Simulation summary

rhombohedral perovskite lanthanum aluminate, Mo atom occupying an Al lattice site by r²SCAN → distance from the Mo atom to its nearest neighbour, O (charge +3) 1.90 Å, displacement of the Mo atom from the lattice site (charge +3) 0.00 Å, distance from the Mo atom to its nearest neighbour, O (charge +2) 1.90 Å, displacement of the Mo atom from the lattice site (charge +2) 0.00 Å, distance from the Mo atom to its nearest neighbour, O (charge +1) 1.97 Å, displacement of the Mo atom from the lattice site (charge +1) 0.00 Å
monoclinic ZrO2 (P21/c), Mo on Zr's site by HSE → distance from the Mo atom to its nearest neighbour, O (charge +2) 1.80 Å, displacement of the Mo atom from the lattice site (charge +2) 0.06 Å, distance from the Mo atom to its nearest neighbour, O (charge +1) 1.89 Å, displacement of the Mo atom from the lattice site (charge +1) 0.06 Å, distance from the Mo atom to its nearest neighbour, O (charge 0) 2.02 Å, displacement of the Mo atom from the lattice site (charge 0) 0.05 Å
inverse spinel zinc orthostannate (P4_122), Mo atom occupying a Zn lattice site, at the 4a Wyckoff position with 6 O nearest neighbours, average distance 2.13 Å by DD-RSH-CAM → distance from the Mo atom to its nearest neighbour, O (charge +4) 1.77 Å, displacement of the Mo atom from the lattice site (charge +4) 0.14 Å, distance from the Mo atom to its nearest neighbour, O (charge +3) 1.89 Å, displacement of the Mo atom from the lattice site (charge +3) 0.03 Å, distance from the Mo atom to its nearest neighbour, O (charge +2) 1.99 Å, displacement of the Mo atom from the lattice site (charge +2) 0.04 Å